First-principles data

- diffusion of Si along the fcc Rh Σ5 (310)[001] symmetric tilt GB: r2SCAN meta-GGA (remark: this method missed its lab check) segregation energy from its most stable site in bulk Rh (negative if bound) -0.67 eV
- interfacial diffusion of Pt along the Ti-terminated Rh(111)–TiN(111) coincidence boundary, 16:13 lattice match, 13.9° rotation, strains of -0.4% and -0.4% in TiN: GGA-PBEsol (remark: the same calculation in r2SCAN missed its lab check; an idealized interface; metastable, as the host can rebuild around the defect) segregation energy from its most stable site in bulk Rh (negative if bound) -0.33 eV